DFT results

According to r2SCAN+rVV10, BaSrZr2O6 in I4mm, no. 107 has a V/N of 14.5 A^3/atom.